Computed values

Q: What does HSE12s give for Sc5Y3Sr4O16 [Pm]?
A: The conduction-band effective mass is 0.76 m₀.

Q: What does r2SCAN+D3(BJ) give for TiCu2Fr2Te4 [C222]?
A: The conduction-band effective mass is 0.75 m₀.

Q: What does DFT-PBEsol give for Al5As2Sb3 [Imm2]?
A: The conduction-band effective mass is 0.34 m₀.

Task: estimate the TM result for Cu2AgFrSe2 [C2/m] (remark: doubtful).
Answer: conduction-band effective mass 0.45 m₀

Task: estimate the DFT-r2SCAN result for Sb2SiO5 [Cmc2_1] (remark: doubtful: it relaxed to a cell whose proportions differ from the given one's by over 8%).
Answer: conduction-band effective mass 0.49 m₀

Task: estimate the DFT-PBEsol result for BiLi5F8 [C2/m] (remark: doubtful: it relaxed to a cell whose proportions differ from the given one's by over 8%).
Answer: conduction-band effective mass 1.24 m₀

Task: estimate the MGGAC result for SnThNa2S4 [P2/m].
Answer: conduction-band effective mass 1.00 m₀

Task: estimate the DFT-PBEsol result for BeLiP [P4/nmm] (ε_[001] = +1.5%, uniaxial).
Answer: conduction-band effective mass 0.32 m₀

Q: What does DFT (LDA) give for Cs2CaI2Cl2 [I4/mmm]?
A: The conduction-band effective mass is 0.40 m₀.

Q: What does EV93 give for Co2LiNaO4 [R-3m] (m/n superlattice, m = 1, n = 1)?
A: The conduction-band effective mass is 1.41 m₀.

Q: What does DFT-r2SCAN give for In4Al3P6Bi [Cm]?
A: The conduction-band effective mass is 0.11 m₀.

Task: estimate the DFT (LDA) result for RbIn4I5 [I4/m].
Answer: conduction-band effective mass 0.34 m₀

Q: What does DFT-r2SCAN give for Pb3SnSTe3 [Pmm2]?
A: The conduction-band effective mass is 0.23 m₀.

Task: estimate the DFT-PBEsol result for BeCs4As2 [R-3m].
Answer: conduction-band effective mass 0.29 m₀

Task: estimate the DFT-r2SCAN result for ThCdK2Te3S [Pm].
Answer: conduction-band effective mass 0.58 m₀

Task: estimate the DFT-HSE06 result for Ag2SrSiS4 [I222].
Answer: conduction-band effective mass 0.26 m₀

Task: estimate the BLYP result for Al4CdZn3As4O4 [P1].
Answer: conduction-band effective mass 0.12 m₀

Task: estimate the DFT-r2SCAN result for SrBa2SO6 [Fm-3m].
Answer: conduction-band effective mass 0.53 m₀

Task: estimate the optPBE-vdW result for ZnCdMgSe3 [Imm2].
Answer: conduction-band effective mass 0.11 m₀

Q: What does optB86b-vdW give for KSr2O6I [R-3]?
A: The conduction-band effective mass is 0.59 m₀.

Task: estimate the r2SCAN+rVV10 result for MgCd3S3Te [R3m].
Answer: conduction-band effective mass 0.18 m₀

Task: estimate the mTASK result for CaAl2S4 [P-42m].
Answer: conduction-band effective mass 0.50 m₀

Task: estimate the TASK result for K2TaSBr5 [I4mm] (remark: doubtful).
Answer: conduction-band effective mass 1.45 m₀

Task: estimate the mBEEF result for KScSSe [P3m1] (remark: doubtful).
Answer: conduction-band effective mass 1.26 m₀